Q: What does DFT (r2SCAN) give for B₄FeLu (No. 65)?
A: The density ρ is 8.30 g cm⁻³, the ΔE vs. competing phases is -46 meV atom⁻¹, the crystal binding energy relative to isolated atoms is 6.24 eV/atom and the DOS(EF) is 0.20 per eV per atom.

Task: estimate the DFT-PBE result for Mo₈P₅ (No. 6).
Answer: density ρ 8.16 g cm⁻³, ΔE vs. competing phases 23 meV atom⁻¹, crystal binding energy relative to isolated atoms 5.73 eV/atom and DOS(EF) 0.59 per eV per atom